Calculated properties

Compound & Space group & System & Theory & Remark & Result \\
\hline
In$_2$GaAlP$_3$Sb & Cm, monoclinic & -1% (001) biaxial strain & DFT (r2SCAN) & without LO-TO splitting & highest optical phonon frequency at Γ 390 cm^-1 \\
Ag$_2$ZnSiSe$_4$ & Pmn2$_1$, orthorhombic & - & PET-OMat-S+D3(BJ) (machine-learned potential) & - & formation energy from the elements -0.3 eV atom⁻¹ \\
SnGeSSe & R3m & at 1 GPa & DFT (PBEsol) & - & volume per atom 22 Å³/atom \\
Zr3V3C5N & P4/mmm & - & DFT (r2SCAN) & - & magnetization M 0.2 μB per atom \\
Rb$_2$MgZnF$_6$ & Fm$\bar{3}$m, cubic & - & hybrid DFT (HSE06) & - & theoretical smallest valence-to-conduction band gap at the same k-point 8.096 eV \\
Ga4BP4Sb & R3m & - & HSE12s & - & theoretical band-gap energy 0.0 eV \\
SrNiAuZn & R3m, rhombohedral & - & DFT (r2SCAN) & - & density 7.896 g/cm^3; mean nearest-neighbour distance 2.650 angstrom; lattice parameter a 4.325 angstrom; c lattice constant 15.91 angstrom; ⟨d$_{NN}$⟩ (Au site, 6-fold coordination) 2.611 angstrom \\
Ba$_2$FeTaO$_6$ & Fm$\bar{3}$m, cubic & - & DFT (PBEsol) & not the ground state & magnetization M 0.5 μB per atom \\
VCoSi & P6$_3$mc, hexagonal & - & DFT (r2SCAN) & - & electronic DOS in a window of about ±0.2 eV centered on the Fermi energy 0.268 states/eV per atom \\
ordered Sr$_{0.25}$Ca$_{0.75}$Sb$_2$ & Cm, monoclinic & - & PET-OMat-S (machine-learned potential) & - & volume per atom 30 Å³/atom \\
HfPdAgIn & F-43m & - & rMS-RPBEl & - & formation energy from the elements -0.4 eV atom⁻¹ \\
ordered Hf$_{0.25}$Zr$_{0.75}$N & Pm$\bar{3}$m, cubic & - & DFT (r2SCAN) & - & room-temperature resistivity 15 μΩ-cm \\
ordered Mg$_{0.2}$Cd$_{0.8}$Se & R3m, rhombohedral & +1.2% (0001) biaxial strain & mTASK & - & theoretical band-gap energy 2.5 eV \\
Au$_2$Cu$_2$SnSb & I4mm, tetragonal & -2% (001) biaxial strain & DFT (PBEsol) & - & lowest zone-centre optic mode frequency (negative when imaginary) 46.95 cm^-1 \\
CaMgAg$_4$Se$_8$ & I$\bar{4}$, tetragonal & - & r2SCAN+SOC & doubtful: the cell and its end members may not have kept one structure & alloy formation enthalpy from the I41/a parent compounds CaAg$_2$Se$_4$ and MgAg$_2$Se$_4$ 2.671 meV atom⁻¹ \\
W$_2$Al$_2$SO$_7$ & Imm2, orthorhombic & - & DFT (r2SCAN) & - & average distance d$_{avg}$ from S to the 3 nearest atoms 2.292 angstrom \\